PBEsol predicts that randomly placed Hf atoms on Si sites in NiSi (Pnma) (3.1 per 100 lattice sites, or 6% of the Si sites) (remark: many defects may have changed form on relaxing) has a closest Hf···Hf contact of 2.97 Å, a d_min(Hf–Si) of 2.64 Å, a d_min(Hf–Ni) of 2.43 Å, a closest Si···Si contact of 2.46 Å, a d_min(Si–Ni) of 2.19 Å and a closest Ni···Ni contact of 2.38 Å.